Calculated properties

Crystal  Symmetry  Theory  Result
Y3RhPt2Ga2Sn  Amm2  r²SCAN  mean Bader effective charge Q_B of Y 1.73 e; mean Bader effective charge Q_B of Rh -1.25 e; mean Bader effective charge Q_B of Pt -1.84 e; mean Bader effective charge Q_B of Ga -0.07 e; mean Bader effective charge Q_B of Sn -0.11 e
Ag6Zn2Ga3  R-3m  r²SCAN  mean Bader effective charge Q_B of Ag -0.13 e; mean Bader effective charge Q_B of Zn 0.21 e; mean Bader effective charge Q_B of Ga 0.12 e
Sr2Pd4SnAs3  P-4m2  r²SCAN  mean Bader effective charge Q_B of Sr 1.43 e; mean Bader effective charge Q_B of Pd -0.49 e; mean Bader effective charge Q_B of Sn 0.38 e; mean Bader effective charge Q_B of As -0.43 e
La8PdPt5  I-4  r²SCAN  mean Bader effective charge Q_B of La 1.38 e; mean Bader effective charge Q_B of Pd -1.58 e; mean Bader effective charge Q_B of Pt -1.89 e
LiPuF6  R-3  r²SCAN+U  mean Bader effective charge Q_B of Li 0.93 e; mean Bader effective charge Q_B of Pu 3.00 e; mean Bader effective charge Q_B of F -0.65 e
laurionite (Pb(OH)Cl)  -  r²SCAN  mean Bader effective charge Q_B of Pb 1.41 e; mean Bader effective charge Q_B of O -1.23 e; mean Bader effective charge Q_B of H 0.57 e; mean Bader effective charge Q_B of Cl -0.74 e
HfNiPd  Amm2  r²SCAN  mean Bader effective charge Q_B of Hf 1.65 e; mean Bader effective charge Q_B of Ni -0.61 e; mean Bader effective charge Q_B of Pd -1.04 e
Mg2CrSbO6  P2_1/m  r²SCAN+U  mean Bader effective charge Q_B of Mg 1.77 e; mean Bader effective charge Q_B of Cr 1.90 e; mean Bader effective charge Q_B of Sb 3.06 e; mean Bader effective charge Q_B of O -1.42 e
Fr3Ag2Br7  I4/mmm  r²SCAN+rVV10  mean Bader effective charge Q_B of Fr 0.86 e; mean Bader effective charge Q_B of Ag 0.65 e; mean Bader effective charge Q_B of Br -0.55 e
Na3CePa2Te6  C2/m  r²SCAN+rVV10  mean Bader effective charge Q_B of Na 0.85 e; mean Bader effective charge Q_B of Ce 1.60 e; mean Bader effective charge Q_B of Pa 1.78 e; mean Bader effective charge Q_B of Te -1.29 e
Hf2CrAl3  P63/mmc  r²SCAN  mean Bader effective charge Q_B of Hf 0.98 e; mean Bader effective charge Q_B of Cr -0.73 e; mean Bader effective charge Q_B of Al -0.41 e
C9H16O5  P2_1  r²SCAN+rVV10  mean Bader effective charge Q_B of C 0.43 e; mean Bader effective charge Q_B of H 0.11 e; mean Bader effective charge Q_B of O -1.14 e
Sc2MnInC  P4/mmm  r²SCAN  mean Bader effective charge Q_B of Sc 1.55 e; mean Bader effective charge Q_B of Mn 0.47 e; mean Bader effective charge Q_B of In -1.49 e; mean Bader effective charge Q_B of C -2.08 e
TiO2(H)  -  r²SCAN  mean Bader effective charge Q_B of Ti 2.35 e; mean Bader effective charge Q_B of O -1.17 e
Sr5Mg4Al  P4/mmm  r²SCAN  mean Bader effective charge Q_B of Sr 1.16 e; mean Bader effective charge Q_B of Mg -1.06 e; mean Bader effective charge Q_B of Al -1.55 e
Fr2LiCr3F12  R-3m  r²SCAN+U  mean Bader effective charge Q_B of Fr 0.96 e; mean Bader effective charge Q_B of Li 0.93 e; mean Bader effective charge Q_B of Cr 2.07 e; mean Bader effective charge Q_B of F -0.75 e
Ag4Bi3InS8  R-3m  r²SCAN  mean Bader effective charge Q_B of Ag 0.51 e; mean Bader effective charge Q_B of Bi 1.33 e; mean Bader effective charge Q_B of In 1.38 e; mean Bader effective charge Q_B of S -0.92 e
Pd2InSe3  P-3m1  r²SCAN  mean Bader effective charge Q_B of Pd 0.09 e; mean Bader effective charge Q_B of In 0.81 e; mean Bader effective charge Q_B of Se -0.33 e
MgIn6Bi2  C2/c  r²SCAN+rVV10  mean Bader effective charge Q_B of Mg 1.42 e; mean Bader effective charge Q_B of In 0.01 e; mean Bader effective charge Q_B of Bi -0.75 e
Sr3MgSiN4  Pnna  r²SCAN  mean Bader effective charge Q_B of Sr 1.45 e; mean Bader effective charge Q_B of Mg 1.66 e; mean Bader effective charge Q_B of Si 3.03 e; mean Bader effective charge Q_B of N -2.26 e
YSc3Hf  Pmma  r²SCAN  mean Bader effective charge Q_B of Y 0.13 e; mean Bader effective charge Q_B of Sc 0.52 e; mean Bader effective charge Q_B of Hf -1.70 e
Ba6AsP2Cl3  C2/m  r²SCAN+rVV10  mean Bader effective charge Q_B of Ba 1.38 e; mean Bader effective charge Q_B of As -1.86 e; mean Bader effective charge Q_B of P -1.89 e; mean Bader effective charge Q_B of Cl -0.88 e
Sc4Pt2In5  P2/m  r²SCAN  mean Bader effective charge Q_B of Sc 1.55 e; mean Bader effective charge Q_B of Pt -1.76 e; mean Bader effective charge Q_B of In -0.53 e
LaSc2Zr  R3m  r²SCAN  mean Bader effective charge Q_B of La -0.27 e; mean Bader effective charge Q_B of Sc 0.76 e; mean Bader effective charge Q_B of Zr -1.16 e